compound & space group & system & theory & remark & result \\
\hline
α-Al2O3 & R-3c & Ag on Al's site, net spin 1 μB at charge -1 and 0 μB at charge -2 & DD-r2SCAN & - & mass-weighted displacement ΔQ between the charge states (-1/-2) 3.90 amu^½ Å; largest displacement of an atom between the charge states (-1/-2) 0.34 Å \\
BN & F-43m & vacancy of N, net spin 1 μB at charge 0 and 0 μB at charge -1 & HISS & - & mass-weighted displacement ΔQ between the charge states (0/-1) 1.68 amu^½ Å; largest displacement of an atom between the charge states (0/-1) 0.23 Å \\
c-silicon & - & N on a lattice site next to Sn on a lattice site (N_Si–Sn_Si), spin magnetic moments of 0 and 1 μB in charge states +1 and 0, respectively & r²SCAN & - & mass-weighted displacement ΔQ between the charge states (+1/0) 2.14 amu^½ Å; largest displacement of an atom between the charge states (+1/0) 0.30 Å \\
alpha-quartz silica & - & N on the O site next to interstitial Li (N_O–Li_i), total spin moment of 1 μB in the -1 charge state and 0 μB in the -2 charge state, with a metastable structure in the -2 charge state & HSE06 & one charge is never the lowest (negative U); the pair isn't bound at some charges & mass-weighted displacement ΔQ between the charge states (-1/-2) 4.92 amu^½ Å; largest displacement of an atom between the charge states (-1/-2) 0.60 Å \\